Simulation summary

PBE+D3(BJ) predicts that a neutral missing sulfur atom (v_{S}) (site 1 of 4) in orthorhombic ordered Mo₀.₂₅W₀.₇₅S₂ in Imm2, No. 44 (supercell of 24 atoms) has an average nearest-neighbor outward relaxation at the defect site of -0.043 Å and a largest displacement of a host atom of 0.051 Å.
PBE+D3(BJ) predicts that neutral antisite tantalum on the tungsten sublattice (Ta_{W}) in hexagonal TaWS₂Se₂ in P6̄m2, No. 187 (supercell of 24 atoms) has an average nearest-neighbor outward relaxation at the defect site of 0.027 Å and a largest displacement of a host atom of 0.029 Å.
GGA-PBEsol predicts that a neutral missing germanium atom (v_{Ge}) in trigonal ordered Ge₀.₅SiSn₀.₅C in P3m1, No. 156 (supercell of 24 atoms) has an average nearest-neighbor outward relaxation at the defect site of -0.445 Å and a largest displacement of a host atom of 0.490 Å.
GGA-PBE predicts that a neutral missing rhodium atom (v_{Rh}) in CsCl-type MgRh in Pm3̄m, No. 221 (supercell of 32 atoms) has an average nearest-neighbor outward relaxation at the defect site of -0.018 Å and a largest displacement of a host atom of 0.031 Å.
GGA-PBEsol gives a neutral missing carbon atom (v_{C}) (4-fold site) in rhombohedral Ga₄C₃ in R3̄m, No. 166 (supercell of 28 atoms) an average nearest-neighbor outward relaxation at the defect site of -0.077 Å and a largest displacement of a host atom of 0.223 Å.
GGA-PBE predicts that a neutral Ga-on-In antisite in InGaN2 in P-4m2 (32-atom cell) has an average nearest-neighbor outward relaxation at the defect site of -0.156 Å and a largest displacement of a host atom of 0.156 Å.
GGA-PBEsol predicts that a neutral missing lanthanum atom (v_{La}) in hexagonal La₂PtZnGe₂ in P6̄m2, No. 187 (supercell of 24 atoms) has an average nearest-neighbor outward relaxation at the defect site of -0.003 Å and a largest displacement of a host atom of 0.123 Å.
GGA-PBEsol gives a neutral missing lead atom (v_{Pb}) in rock salt lead sulphide (supercell of 32 atoms) an average nearest-neighbor outward relaxation at the defect site of 0.054 Å and a largest displacement of a host atom of 0.074 Å.
GGA-PBE gives a neutral missing oxygen atom (v_{O}) (site 4 of 4) in orthorhombic HfSnSi₂O₈ in Cmm2, No. 35 (supercell of 24 atoms) an average nearest-neighbor outward relaxation at the defect site of -0.070 Å and a largest displacement of a host atom of 0.405 Å.
GGA-PBEsol predicts that a neutral missing antimony atom (v_{Sb}) in cubic ordered InSb₀.₇₅As₀.₂₅ in P4̄3m, No. 215 (supercell of 32 atoms) has an average nearest-neighbor outward relaxation at the defect site of -0.534 Å and a largest displacement of a host atom of 0.582 Å.
GGA-PBE predicts that a neutral Sc vacancy (site 2 of 2) in Sc4InN5 in C2/m (30-atom cell) has an average nearest-neighbor outward relaxation at the defect site of 0.154 Å and a largest displacement of a host atom of 0.172 Å.
GGA-PBEsol gives a neutral Ge vacancy (site 2 of 2) in PbGeC2 in P3m1 (32-atom cell) an average nearest-neighbor outward relaxation at the defect site of 0.254 Å and a largest displacement of a host atom of 0.406 Å.